Calculated properties

transition-state theory on r2SCAN+rVV10 predicts that Co(CO)3(NO) adsorbed on methyl-functionalized amorphous SiO₂ (model of SiOCH) with 2.8 Si-CH₃/nm² and 1.4 OH/nm² (1.45 nm² periodic slab model) (remark: not checked against measurements; one patch of a glass that a learned potential made; the slab may have a lower form) has a kB T² d ln k_des/dT for molecular desorption at 250 °C of 0.40 eV, a log10 of the pre-exponential factor for molecular desorption in s⁻¹ at 250 °C of 16.9, a common logarithm of k_des in s⁻¹ for the molecularly adsorbed species leaving intact at 150 °C of 12.1 and a common logarithm of k_des in s⁻¹ for the molecularly adsorbed species leaving intact at 250 °C of 13.0.
transition-state theory on rev-vdW-DF2//r2SCAN+rVV10 gives MoO2Cl2 adsorbed on a full inhibitor layer of HCOOH (bound by HCOOH + NH2* → CHO2* + NH3; 4.3 per nm²), less one molecule per cell, on amorphous Si3N4 with 4.3 NH2 and 4.3 NH per nm² (1.16 nm² cell) (remark: not checked against measurements; one patch of a glass that a learned potential made; the slab has a lower form; with estimated vibrations) a kB T² d ln k_des/dT for molecular desorption at 400 °C of 0.89 eV, a common logarithm of k_des in s⁻¹ for the molecularly adsorbed species leaving intact at 250 °C of 8.3, a common logarithm of k_des in s⁻¹ for the molecularly adsorbed species leaving intact at 400 °C of 10.2 and a common logarithm of k_des in s⁻¹ for the molecularly adsorbed species leaving intact at 550 °C of 11.4.
transition-state theory on r2SCAN+rVV10 predicts that dichlorobis(cyclopentadienyl)hafnium adsorbed on bare W(110) surface (1.13 nm² periodic slab model) (remark: the adsorbed molecule has a nearly broken bond) has a kB T² d ln k_des/dT for molecular desorption at 250 °C of 2.49 eV, a log10 of the pre-exponential factor for molecular desorption in s⁻¹ at 250 °C of 18.8, a common logarithm of k_des in s⁻¹ for the molecularly adsorbed species leaving intact at 150 °C of -10.9, a common logarithm of k_des in s⁻¹ for the molecularly adsorbed species leaving intact at 250 °C of -5.2, a common logarithm of k_des in s⁻¹ for the molecularly adsorbed species leaving intact at 350 °C of -1.4 and a common logarithm of k_des in s⁻¹ for the molecularly adsorbed species leaving intact at 450 °C of 1.4.
transition-state theory on optB88-vdW//r2SCAN+rVV10 predicts that HfCl4 adsorbed on a full inhibitor layer of butylphosphonic acid (bound by BuPO3H2 → PC4H10O3* + ½ H2; 5.7 per nm²) on bare Ru(0001) surface (1.57 nm² periodic slab model) (remark: not checked against measurements; the reference layer relaxed to a lower form; with estimated vibrations) has a kB T² d ln k_des/dT for molecular desorption at 250 °C of 0.57 eV, a common logarithm of k_des in s⁻¹ for the molecularly adsorbed species leaving intact at 150 °C of 9.7, a common logarithm of k_des in s⁻¹ for the molecularly adsorbed species leaving intact at 250 °C of 11.0 and a common logarithm of k_des in s⁻¹ for the molecularly adsorbed species leaving intact at 350 °C of 11.9.